DFT results

rev-vdW-DF2 run on a 6-atom Cu cluster on monolayer 1T-SnS2, unreacted with the surface (remark: the same calculation in r2SCAN+rVV10 missed its lab check; a larger cell may hold a lower, longer shape; rests on an intact structure that is metastable against reacting with the surface; the flat form isn't level) finished: energy of the heaped or upright form less the flat-lying form = -0.38 eV
r²SCAN+rVV10 run on Co5/Mo(110), unreacted with the surface (remark: this method missed its lab check; its magnetic state differs between methods) finished: energy of the heaped or upright form less the flat-lying form = 0.80 eV
r²SCAN+rVV10 run on Rh_5 cluster adsorbed on the α-cristobalite SiO2(101) surface at a coverage of 4.9 single silanols/nm², unreacted with the surface (remark: this method missed its lab check; may include a change of the surface itself; rests on an intact structure that is metastable against reacting with the surface) finished: energy of the heaped or upright form less the flat-lying form = -1.03 eV
HSE06+D3(BJ)//r²SCAN+rVV10 run on Ru_6 on clean monoclinic ZrO2(-111), unreacted with the surface (remark: the same calculation in r2SCAN+rVV10 missed its lab check; the program warned about an electronic state; the flat form isn't level) finished: energy of the heaped or upright form less the flat-lying form = -0.90 eV
r²SCAN+rVV10 run on Ru cluster with 4 atoms on Ru(0001), unreacted with the surface (remark: this method missed its lab check; a larger cell may hold a lower, longer shape) finished: energy of the heaped or upright form less the flat-lying form = 1.67 eV
r²SCAN+rVV10 run on supported Sb_3 cluster on bare AlN(10-10), unreacted with the surface (remark: this method missed its lab check) finished: energy of the heaped or upright form less the flat-lying form = 1.33 eV
rev-vdW-DF2 run on bismuth cluster (n = 3) on a monolayer WSe2 support, unreacted with the surface (remark: the same calculation in r2SCAN+rVV10 missed its lab check) finished: energy of the heaped or upright form less the flat-lying form = 0.26 eV
PBEsol run on manganese cluster (n = 6) on a monolayer MoS2 support, unreacted with the surface (remark: the same calculation in r2SCAN+rVV10 missed its lab check) finished: energy of the heaped or upright form less the flat-lying form = -1.64 eV
r²SCAN+rVV10 run on cluster of 5 Al atoms on adsorbate-free tetragonal W2N(001) isostructural with β-Mo2N, unreacted with the surface (remark: this method missed its lab check; the program warned about an electronic state; the slab's magnetism may be an artefact; the surface is metastable, as it has a lower form) finished: energy of the heaped or upright form less the flat-lying form = 1.34 eV
RPBE run on a 6-atom Ni cluster on Ta(110), unreacted with the surface (remark: the same calculation in r2SCAN+rVV10 missed its lab check) finished: energy of the heaped or upright form less the flat-lying form = 1.56 eV
HSE06+D3(BJ)//r²SCAN+rVV10 run on 4-atom Ru cluster on the hydroxylated α-Al2O3(0001) surface (bridging OH density 15.3 nm⁻²), unreacted with the surface (remark: the same calculation in r2SCAN+rVV10 missed its lab check; its magnetic state differs between methods; the flat form isn't level) finished: energy of the heaped or upright form less the flat-lying form = 0.05 eV
RPBE run on a 2-atom Ru cluster on TiN(111), with a full layer of O in the places of the next N, and H on one O in three, unreacted with the surface (remark: the same calculation in r2SCAN+rVV10 missed its lab check; rests on an intact structure that is metastable against reacting with the surface; an idealized termination) finished: energy of the heaped or upright form less the flat-lying form = 0.04 eV
r²SCAN+rVV10 run on W4/Cu(111), unreacted with the surface (remark: this method missed its lab check; rests on an intact structure that is metastable against reacting with the surface) finished: energy of the heaped or upright form less the flat-lying form = 0.85 eV
PBEsol run on clean Ta-terminated θ-TaN(0001) surface with an adsorbed W_5 cluster, unreacted with the surface (remark: the same calculation in r2SCAN+rVV10 missed its lab check; a larger cell may hold a lower, longer shape) finished: energy of the heaped or upright form less the flat-lying form = 1.29 eV
r²SCAN+rVV10 run on Cu5/Rh(111), unreacted with the surface (remark: this method missed its lab check; the slab's magnetism may be an artefact) finished: energy of the heaped or upright form less the flat-lying form = 0.99 eV
rev-vdW-DF2 run on a 4-atom Mo cluster on monolayer MoSe2, unreacted with the surface (remark: the same calculation in r2SCAN+rVV10 missed its lab check; rests on an intact structure that is metastable against reacting with the surface) finished: energy of the heaped or upright form less the flat-lying form = -0.62 eV
rev-vdW-DF2 run on Pd_6 on clean monoclinic HfO2(-111), unreacted with the surface (remark: the same calculation in r2SCAN+rVV10 missed its lab check; rests on an intact structure that is metastable against reacting with the surface) finished: energy of the heaped or upright form less the flat-lying form = -0.57 eV
r²SCAN+rVV10 run on Cu5 supported on 4H-SiC(0001) with one H bonded to every surface Si atom, unreacted with the surface (remark: this method missed its lab check; rests on an intact structure that is metastable against reacting with the surface; the flat form isn't level) finished: energy of the heaped or upright form less the flat-lying form = -0.17 eV
PBEsol run on a 2-atom Ir cluster on Pt(111), unreacted with the surface (remark: the same calculation in r2SCAN+rVV10 missed its lab check) finished: energy of the heaped or upright form less the flat-lying form = 2.12 eV
rev-vdW-DF2 run on supported Rh_4 cluster on bare GaN(10-10), unreacted with the surface (remark: the same calculation in r2SCAN+rVV10 missed its lab check; a larger cell may hold a lower, longer shape) finished: energy of the heaped or upright form less the flat-lying form = 0.66 eV
PBEsol run on a 6-atom Ag cluster on W(110), unreacted with the surface (remark: the same calculation in r2SCAN+rVV10 missed its lab check) finished: energy of the heaped or upright form less the flat-lying form = 0.87 eV
r²SCAN+rVV10 run on supported Mo_6 cluster on bare ZrN(100), unreacted with the surface (remark: this method missed its lab check; the program warned about an electronic state) finished: energy of the heaped or upright form less the flat-lying form = -0.20 eV
r²SCAN+rVV10 run on Pt4/Ir(111), unreacted with the surface (remark: this method missed its lab check; a larger cell may hold a lower, longer shape) finished: energy of the heaped or upright form less the flat-lying form = 0.86 eV
r²SCAN+rVV10 run on 4-atom Ta cluster adsorbed on Si(111) whose top Si atoms each carry one CH3, unreacted with the surface (remark: this method missed its lab check; may include a change of the surface itself; rests on an intact structure that is metastable against reacting with the surface) finished: energy of the heaped or upright form less the flat-lying form = -0.96 eV